Simulation summary

Cs2NaTlBr6 in Fm-3m by r²SCAN+rVV10 → theoretical lowest direct energy gap with spin–orbit effects 1.20 eV
Ni2GaAl2 in P-3m1 by r2SCAN → interband part of Im ε(ω) at a photon energy of 0.5 eV 23, interband part of Im ε(ω) at a photon energy of 0.75 eV 16, interband part of Im ε(ω) at a photon energy of 1 eV 12, interband part of Im ε(ω) at a photon energy of 1.25 eV 17, interband part of Im ε(ω) at a photon energy of 1.5 eV 15, interband part of Im ε(ω) at a photon energy of 2 eV 16
C15H12BrN3O in P21 by r²SCAN+rVV10 → elastic modulus c46 0.6 GPa
C12H26Cl2N6O12Pd in P-1 by r²SCAN+rVV10 → average partial charge on nitrogen by Bader partitioning -0.55 e, average partial charge on hydrogen by Bader partitioning 0.14 e, average partial charge on palladium by Bader partitioning 0.74 e, average partial charge on carbon by Bader partitioning 0.23 e, average partial charge on oxygen by Bader partitioning -0.86 e, average partial charge on chlorine by Bader partitioning 3.30 e
Bi3Mn2O7 in Cm by r²SCAN+U shifted to the HSE06 gap → theoretical onset energy in excess of the band gap Eg 0.19 eV, direct optical absorption onset E_onset at 10 μm⁻¹ 2.01 eV, direct absorption coefficient at 589 nm 25 per μm, ideal solar cell efficiency for a 0.5 μm thick absorber with direct absorption only 24.2 %
Ca2Co2GeC in Immm by HSE06 → theoretical energy gap 0.0 eV
Ba5Ca2Nb3O15 in I4/m by HSE06 → theoretical energy gap for one spin direction 4.60 eV
BiSn4Se5 in I4 by r²SCAN+rVV10 → average partial charge on bismuth by Bader partitioning 0.85 e, average partial charge on tin by Bader partitioning 0.88 e, average partial charge on selenium by Bader partitioning -0.88 e
SrNiGe3 in I4mm by r2SCAN → elastic modulus c11 133 GPa, elastic modulus c12 59.3 GPa, elastic modulus c13 55.5 GPa, elastic modulus c33 144 GPa, elastic modulus c44 50.7 GPa, elastic modulus c66 47.3 GPa
CsBa2SnS4 in Cmcm by r²SCAN+rVV10 → L* 42, a* (CIELAB colour) 0.00, b* value -7, C* (CIELAB color) 7
Y6Si2PTe3 in C2/m by r²SCAN+rVV10 (remark: metallic, and in good metals electrons carry most of the heat) → bulk modulus divided by modulus of rigidity 1.51, longitudinal elastic wave velocity (vl) 5.07 km s⁻¹, shear-wave speed cs 3.01 km s⁻¹, average sound speed v_avg 3.33 km s⁻¹, θ_Debye 332 K, minimum phonon thermal conductivity 0.69 W m⁻¹ K⁻¹
LaNiPuO6 in P-31c by r²SCAN+U → energy above the convex hull 99 meV/atom, ρ_calc 6.98 g/cc
Ti2Fe2CoIrAl2 in P-4m2 by r2SCAN → electric field gradient Vzz at Ti 1.38 ×10²¹ V/m², η of the EFG at Ti 0.88, Ti quadrupolar coupling constant CQ (absolute value) 8.27 MHz, highest nuclear quadrupole resonance frequency of titanium 1.63 MHz, electric field gradient Vzz at Co -0.35 ×10²¹ V/m², η of the EFG at Co 0.00
MgSiP2 in Pna21 by r2SCAN → elastic modulus c11 125 GPa, elastic modulus c12 65.0 GPa, elastic modulus c13 37.4 GPa, elastic modulus c22 130 GPa, elastic modulus c23 53.3 GPa, elastic modulus c33 141 GPa
MgSiSe3 in P21/c by r²SCAN+rVV10 → volume per atom 26 A^3/atom
Na2(H2SeO3)(SeO4)·H2O in Cmc21 by r²SCAN shifted to the HSE06 gap → long-wavelength index of refraction 1.64, ε_inf 2.68, index of refraction at 589 nm 1.66, double refraction at long wavelengths 0.040, optical anisotropy Δn (589 nm) 0.043, Abbe number 50